Within DFT-LDA, Zn<sub>8</sub>SO<sub>7</sub> (P3m1, No. 156) (remark: doubtful: it includes the strain energy of another functional's geometry) is found to have an E<sub>mix</sub> (ref. ZnO and ZnS, both P63mc) of 44.17 meV atom⁻¹.